DFT results

r²SCAN+rVV10 predicts that Y6BiP4 in Cmcm has a theoretical energy gap of 0.00 eV.
HSE06 gives Rb2PbO2 in P-1 a theoretical energy gap of 2.70 eV.